Computed values

TiN(100) surface without adsorbates, one impact of a neutral 25 eV Ar atom, incident normally, aim point 0.1 Å from the uppermost atom, N, path passing top-level N at 0.10 Å and Ti 2.2 Å below the top at 0.10 Å, slab at 0 K / r2SCAN molecular dynamics (remark: not checked against measurements; one trajectory, not a mean) / kinetic energy of the reflected Ar: 4.41 eV / share of its energy that the reflected Ar keeps: 17.6 % / exit angle of the reflected Ar (from the normal): 20 degrees / scattering angle of the reflected Ar (from its incident direction): 160 degrees
cubic In2O3, (C_O–Ga_In) defect complex, charge +3, spin 1/2, on the In site with 6 O at a mean 2.19 Å, about C1 symmetry, nucleus: In with 5 O at 2.06 to 2.17 Å, 3.53 Å from the atom with the most spin / r2SCAN on HSE06 geometries (remark: probably depends on the cell's size; the isotropic part lacks core polarization) / isotropic ¹¹⁵In hyperfine coupling a: 538 MHz / axial ¹¹⁵In hyperfine coupling b (A∥ = a + 2b): 5.19 MHz
H-free amorphous silicon oxycarbide with 9 at.% C (Si42C10O64 model), reaction Si-C + CH3OH → Si-OCH3 + H-C of one molecule with one Si-C bond, attack at Si with 2 O and 2 C nearest neighbors, breaking a typical 1.92 Å bond to C, which has 4 Si neighbors and bond angles of 100°, 110° and 113° with that bond / PBE0-D3(BJ) on r2SCAN+rVV10 geometries (remark: the same calculation in r2SCAN+rVV10 missed its lab check on reaction energies; the glass is a bond-switching model) / reaction energy (from the free gas and the empty glass, negative if favourable): 1.96 eV
bare (10-10)-oriented AlN substrate, etch step CCl4(g) → CCl3 (on 2 Al) + Cl (on 1 Al), where the CCl3 is held only through its Cl, with no bond from its C to the surface (CCl4 breaking its C-Cl bond), supercell cross-section 0.93 nm² / HSE06-D3(BJ)//r2SCAN+rVV10 (remark: not checked against measurements) / activation barrier (from the adsorbed state): 0.53 eV / transition-state energy (relative to the separated reactants): -0.49 eV
1,3-cyclohexadiene dissociation (C6H8* → cyclo-CH2CHCHCHCHCH* + H*) on Rh(100), chd: 1,3-cyclohexadiene / rev-vdW-DF2 (remark: not checked against measurements) / reaction energy (each species adsorbed separately): -0.64 eV
Ge(111), with one Br on each top Ge atom, etch step (*Ge)2GeBr2 + HF(g) → (*Ge)GeBr2F + *GeH (HF breaking the Ge-Ge back bond; once the site has reacted with 1 Br2), 1.25 nm² cell / HSE06-D3(BJ)//r2SCAN+rVV10 (remark: r2SCAN+rVV10 missed its lab check on barriers; a barrierless path may exist; a higher saddle may lie on the way; an adsorbed atom starts beneath the surface; includes the strain of a crowded layer; other bonds change too; the path was followed in a higher electronic state; the saddle covers only a later part of the step) / activation barrier (from the start of the path): 1.27 eV
hydroxylated α-Al2O3(0001) (15.3 bridging OH/nm²), band of the antisymmetric Hf-O stretch of O bonded to two Al and Hf (mixed with the Al-O stretch of O bonded to two Al and Hf; one mode per cell) at the reacting site after the step O-H* + O-Hf(OH)3* → (O)2Hf(OH)2* + H2O (earlier: HfCl4 binds at O-H and loses Cl as HCl, then H2O replaces the grafted group's Cl with OH, releasing HCl (three times)), supercell cross-section 1.4 nm² / r2SCAN+rVV10 (remark: such values missed their lab check in r2SCAN+rVV10; the product may have lower forms; less sure, as it couples to atoms that were held) / harmonic wavenumber: 750 cm-1 / harmonic wavenumber with D in place of H: 749 cm-1
amorphous SiO2 with 4.1×10¹⁴ F atoms/cm², ligand transfer F* + B(CH3)3 → CH3* + BF(CH3)2, which hands CH3 to a top Si atom (originally bonded to 3 O and 1 F), 1.45 nm^2 surface supercell / ωB97M-V//r2SCAN+rVV10 (remark: not checked against measurements; one patch of a glass that a learned potential made; the surface is metastable, as it has a lower form) / adsorption energy before reaction (negative if bound): -0.50 eV / reaction energy (from the separated reactants to the separated products): -0.21 eV / reaction energy (from the separated reactants to the adsorbed products, before desorption): -0.70 eV / desorption energy of the gaseous product: 0.49 eV